DFT results

isolated Nb adatom at a close-packed step edge of Pt(100); RPBE (remark: the same calculation in r2SCAN+rVV10 missed its lab check on metal adatoms; the adatom is metastable, as it's lower once it enters or rearranges the surface); energy change on adsorbing a free atom at the step's foot (negative if bound) -7.864 eV
AlN in the flat-layer P6_3/mmc-type hexagonal structure (planarity imposed), with In on 12.5% and La on 12.5% of cation sites, zero pressure, one Al36In6La6N48 SQS; HSE06 on r2SCAN+rVV10 geometries (remark: not checked against measurements); energy difference from the wurtzite phase, E − E_wurtzite 303.6 meV per formula unit
a Si vacancy near the interface of SiO2 on relaxed Si0.5Ge0.5(001), 0.8 Å into the Si0.5Ge0.5 from interface 2, at a site bonded to 1 Ge + 2 O + 1 Si, Fermi level at the VBM of Si0.5Ge0.5, against Si; DFT (r2SCAN) (remark: one site in one model; the defect moves or rebonds away from this site; not checked against measurements); formation energy for a defect charge of -1 2.62 eV; formation energy for a defect charge of -2 3.03 eV
amorphous ternary oxide containing indium and gallium in a mole ratio of 1 to 2, O atom (bonded to 1 In and 2 Ga; 3.35 Å from the defect) at interstitial H (charge -1; as H on metal; nearest metals Ga at 1.6 Å, Ga at 2.0 Å, Ga at 2.9 Å, Ga at 3.0 Å and In at 3.1 Å); HSE06 on r2SCAN geometries (remark: such values missed their lab check; a learned potential made the glass; usually not the lowest form at this charge); ¹⁷O quadrupolar coupling constant C_Q 5.56 MHz